DFT results

Formula & System & Method & Remark & Isotropic HFCC of ²⁹Si [MHz] & Silicon-29 dipolar hyperfine coupling constant (A∥ − A$_{iso}$)/2 [MHz] \\
\hline
low quartz (silicon dioxide) & silicon–oxygen divacancy (V$_\text{Si}$–V$_\text{O}$), charge +1, spin 1/2, about C1 symmetry, nucleus: Si with 4 O at 1.58 to 1.89 Å, 2.84 Å from the atom with the most spin & DD-PBE0 on HSE06 geometries & this charge is never the stable one; the isotropic part lacks core polarization & 11.1 & -1.31 \\